Computed values

With HSE06 hybrid DFT, we obtain for phosphorus incorporated on the hafnium sublattice in monoclinic hafnium oxide (P21/c) (charge 0, spin 1/2, about C1 symmetry, nucleus: O with 1 P at 1.59 Å and 2 Hf at 2.19 to 2.22 Å, 1.59 Å from the atom with the most spin) (remark: this charge is never the stable one) an isotropic ¹⁷O hyperfine coupling a of -22.6 MHz, an axial ¹⁷O hyperfine coupling b (A∥ = a + 2b) of -14.1 MHz, a quadrupole coupling eQVzz/h of ¹⁷O of -5.30 MHz, a field-gradient asymmetry η of 0.57, a net spin on the atom (in its Voronoi cell) of 0.075 electrons and a net s spin on the atom (in its PAW sphere) of 0.003 electrons.

Calculations on a C atom (in CH3; bonded to 3 H, and to Al and 2 Ru of the surface) of reacted GaMe3 (split into CH3Ga (on Ru), CH3 (on Ru) and CH3 (on Al and Ru)) on bare RuAl(110) (coverage 1.00 per nm²) with r2SCAN+rVV10 (remark: other products may be lower) yield a shortest bond length C-H of 1.10 Å, a longest bond length C-H of 1.13 Å, a bond length C-Al (to the surface) of 2.25 Å, a shortest bond length C-Ru (to the surface) of 2.27 Å, a longest bond length C-Ru (to the surface) of 2.29 Å and a height above the adsorbate-free surface's top heavy atom of 1.7 Å.

Calculations on one Sr atom on a free-standing graphene monolayer with a divacancy and 4 substitutional O at its rim with rev-vdW-DF2 on r2SCAN+rVV10 geometries (remark: the same calculation in r2SCAN+rVV10 missed its lab check; the highest hop lies on one face, not in the crossing) yield an energy relative to the free atom (at the transition state for passing through) of -0.67 eV and an energy relative to an adatom on the pristine sheet (at the transition state for passing through) of 0.26 eV.

Calculations on an O atom (of a hydroxyl; neighbours Zn at 1.96 Å (which has 4 O), In at 2.13 Å (6 O); H at 0.966 Å; 0.97 Å from the defect) at interstitial H (charge -1; as a hydroxyl; nearest metals Zn at 2.4 Å, In at 2.5 Å, Zn at 2.6 Å, In at 2.6 Å and Zn at 2.8 Å) in amorphous In-Zn oxide (In:Zn = 1:3) with HSE06 ΔSCF on r2SCAN geometries (remark: a learned potential made the glass; metals trap two of the electrons, and in HSE06 such forms are almost never as stable as charge +1; includes a lasting rearrangement of the glass; without the cell's charged background, about 0.2 eV higher per unit of positive charge) yield a core-level O 1s binding-energy shift (relative to its element's mean in the defect-free film) of 1.29 eV.

Calculations on an O atom (bonded to 1 Si at 1.60 Å and 1 Al at 1.76 Å with an angle of 143°; 1.4 Å into the amorphous SiO2 from the interface) in a stack of bilayer of a-Al2O3 on top of a-SiO2 with HSE06 ΔSCF (remark: atoms' shifts narrowly missed their lab check; one small model of the interface; includes this model's interface dipole) yield a core-level O 1s binding-energy shift (relative to the mean line inside the amorphous Al2O3) of -0.62 eV.

With ωB97M-V without VV10//ωB97X-D3(BJ), we obtain for gaseous B(CF3) (name: (trifluoromethyl)boron) a dipole moment of 0.05 D.

With HSE06 hybrid DFT, we obtain for copper incorporated on the aluminum sublattice in sapphire (alumina) (charge -1, spin 1/2, about C1 symmetry, nucleus: O with 3 Al at 1.81 to 1.91 Å and 1 Cu at 1.98 Å, 1.98 Å from the atom with the most spin, mean of 2 alike) a principal ¹⁷O hyperfine value (smallest in size) of -7.10 MHz, a principal ¹⁷O hyperfine value (middle in size) of -7.28 MHz, a principal ¹⁷O hyperfine value (largest in size) of -21.2 MHz and a core-polarization part of the isotropic ¹⁷O hyperfine coupling of 2.88 MHz.

Calculations on an O atom (bonded to 2 Ga and 1 Zn; 2.85 Å from the defect) at interstitial H (charge +1; as a hydroxyl; nearest metals Ga at 2.3 Å, Zn at 2.4 Å, Ga at 3.3 Å, Zn at 3.3 Å and Zn at 3.4 Å) in amorphous indium gallium zinc oxide with an atomic ratio of In:Ga:Zn = 1:3:2 with r2SCAN meta-GGA (remark: such values missed their lab check; a learned potential made the glass) yield a quadrupole coupling C_Q of ¹⁷O of 6.24 MHz and a field-gradient asymmetry η of 0.53.

With r2SCAN meta-GGA, we obtain for polar orthorhombic Hf0.5Zr0.5O2 whose cation sites are 12.5% Y and 6.25% Ti, with 3.12% of the O sites vacant to compensate (fully relaxed, single Hf13Zr13Y4Ti2O62 SQS) (remark: not checked against measurements) a mean optical permittivity of 4.81.

With r2SCAN+rVV10, we obtain for the reaction [C4H9S]* + MoO2Cl2 → Cl* + [C4H9S]MoO2Cl at a full inhibitor layer of butanethiol (bound by BuSH → C4H9S* + H*; 0.7 per nm²) on amorphous SiO2 dried to 1.4 free OH per nm², with strained Si atoms exposed (1.45 nm² surface unit cell) (remark: one patch of a glass that a learned potential made; the slab has a lower form) a Bader charge of the reacting Si atom at the transition state of 3.21 e, a Bader charge of the reacting S atom at the transition state of -0.50 e, a Bader charge of the reacting Mo atom at the transition state of 2.38 e and a Bader charge of the reacting Cl atom at the transition state of -0.72 e.

With r2SCAN+rVV10, we obtain for GeF4 adsorbed on the clean Cu(111) surface (undissociated, 1.14 molecules/nm²) (remark: at best metastable, as a reacted form is lower in r2SCAN+rVV10) a net Bader charge on the adsorbate of -1.06 e and a work function change on adsorption of 1.29 eV.

Calculations on one Hf atom on free-standing pristine monolayer 1H-MoSe2 (at the transition state for passing through) with r2SCAN+rVV10 (remark: the top is a crossing of two electronic states; a lower path may be missing; the highest hop lies on one face, not in the crossing) yield a distance from the sheet's mid-plane of 2.93 Å, a Bader charge of Hf of 1.33 e, a Hirshfeld moment of Hf of 0.24 μB, a net spin moment of 2 μB, a shortest Hf-Se distance of 2.48 Å and a shortest Hf-Mo distance of 2.90 Å.